With r2SCAN, we obtain for monoclinic Dy3Sc2S7 (C2/m, #12) a wavelength of the reflectance dip of 690 nm and a reflectivity at the dip of 14 %.